Calculated properties

At the r2SCAN+rVV10 level, AlCuSiTe4 (I-4, No. 82) shows a volume of 28.5 Å³/atom.
According to r2SCAN+rVV10, Bi2AgMnLi3 (I212121, No. 24) has a volume of 21.1 Å³/atom.